ωB97M-V//r²SCAN+rVV10 predicts that the reaction [C2H4S2]H* + Hf(NMe2)4 → [C2H4S2]Hf(NMe2)3* + HNMe2 (Hf(NMe2)4 = tetrakis(dimethylamido)hafnium) at a full inhibitor layer of 1,2-ethanedithiol (bound by ethanedithiol + OH* → C2H5S2* + H2O; 3.3 per nm²), less one molecule per cell, on amorphous HfO2 with 6.7 OH per nm² (1.19 nm² cell) (remark: not checked against measurements; one patch of a glass that a learned potential made) has a transition-state energy (relative to the separated reactants) of -0.73 eV, a reaction energy (from the separated reactants to the adsorbed products) of -1.64 eV and a reaction energy (from the separated reactants to the separated products) of -0.88 eV.
r²SCAN+rVV10 predicts that the reaction Mo(cht)(CO)3 → C10H7MoO3* + H* (by C-H scission, on the surface's metal atoms; Mo(cht)(CO)3 = tricarbonyl(cycloheptatriene)molybdenum) at a full inhibitor layer of pyridine (bound by pyridine → C5H4N* + ½ H2; 4.5 per nm²) on clean TiN(100) (1.78 nm² cell) (remark: not checked against measurements; a higher saddle may lie on the way) has a transition-state energy (relative to the separated reactants) of 2.51 eV and a shift of the transition-state energy by the inhibitor (inhibited less uninhibited surface, each at its best site) of 3.23 eV.
r²SCAN+rVV10 gives the reaction [C4H9S]* + Mo(NMe2)4 → NMe2* + [C4H9S]Mo(NMe2)3 (Mo(NMe2)4 = tetrakis(dimethylamido)molybdenum) at a full inhibitor layer of butanethiol (bound by BuSH → C4H9S* + ½ H2; 6.1 per nm²), less one molecule per cell, on clean W(110) (1.48 nm² cell) (remark: not checked against measurements; from a constrained structure, not a true saddle; the reference layer relaxed to a lower form) a transition-state energy (relative to the separated reactants) of 4.79 eV and an activation barrier (from the adsorbed state) of 5.37 eV.
r²SCAN+rVV10 predicts that the reaction [C8H18O3P]* + Ru(tmm)(CO)3 → [C8H18O3P]Ru(tmm)(CO)2* + CO (Ru(tmm)(CO)3 = tricarbonyl(trimethylenemethane)ruthenium) at a full inhibitor layer of octylphosphonic acid (bound by OctPO3H2 → PC8H18O3* + ½ H2; 5.4 per nm²), less one molecule per cell, on clean Cu(111) (1.48 nm² cell) (remark: not checked against measurements; from a constrained structure, not a true saddle; its electronic state is in doubt; the reference layer relaxed to a lower form) has a transition-state energy (relative to the separated reactants) of 3.45 eV and an activation barrier (from the adsorbed state) of 3.82 eV.
optB88-vdW//r²SCAN+rVV10 predicts that the reaction SiH2(NEt2)2 → SiH(NEt2)2* + H* (SiH2(NEt2)2 = bis(diethylamino)silane) at a full inhibitor layer of butanethiol (bound by BuSH → C4H9S* + ½ H2; 5.7 per nm²) on bare Ru(0001) (1.57 nm² cell) (remark: not checked against measurements; a surface atom is drawn up, over an unknown barrier; from a constrained structure, not a true saddle; the inhibitors move aside, over an unknown barrier) has a transition-state energy (relative to the separated reactants) of 5.02 eV and an activation barrier (from the adsorbed state) of 5.84 eV.
rev-vdW-DF2//r²SCAN+rVV10 predicts that the reaction O-H* + MoO2Cl2 → O-MoOCl2(OH)* on hydroxyl-covered hexagonal La₂O₃(0001) (OH coverage 10.0 nm⁻²) (1.20 nm² cell) (remark: r2SCAN+rVV10 missed its lab check on barriers; a higher saddle may lie on the way; other bonds change too; the saddle may be that of another motion; the slab has a lower form; the surface has many forms, and lower ones may exist) has a transition-state energy (relative to the separated reactants) of -1.88 eV.
optB88-vdW//r²SCAN+rVV10 predicts that the reaction O-[C10H23Si]* + Ru(EtCp)2 → O-Ru(EtCp)* + [C10H23Si]EtCp (Ru(EtCp)2 = bis(ethylcyclopentadienyl)ruthenium) at a full inhibitor layer of (dimethylamino)dimethyl(octyl)silane (bound by SiMe2(nOct)(NMe2) + H* → SiC10H23* + C2H7N; 2.8 per nm²), less one molecule per cell, on amorphous SiO₂ with 4.1 OH per 100 Å² of surface (1.45 nm² cell) (remark: not checked against measurements; from a constrained structure, not a true saddle; one patch of a glass that a learned potential made; the reference layer relaxed to a lower form; the slab has a lower form) has a transition-state energy (relative to the separated reactants) of 4.28 eV and an activation barrier (from the adsorbed state) of 5.48 eV.